We ran GGA-PBEsol on the (110) surface of Ba2Sr2Zn in I4/mmm (8.7 Å film) and found that its work function is 2.5 eV.